According to DFT-PBEsol, Zr4HfCN4 (space group R3m) has a density of states within about 0.4 eV of the Fermi level of 0.300 states/eV per atom.